Simulation summary

* gaseous SiClI2, name: chlorodiiodosilyl radical: ωB97M-V//ωB97X-D3(BJ) I 5p contribution to the orbital from which the electron is removed in vertical ionisation 37 %, Si 3p contribution to the orbital from which the electron is removed in vertical ionisation 30 %, Si 3s contribution to the orbital from which the electron is removed in vertical ionisation 20 %, Cl 3p contribution to the orbital from which the electron is removed in vertical ionisation 10 %, RMS radius of the orbital vacated by vertical ionization 2.2 Å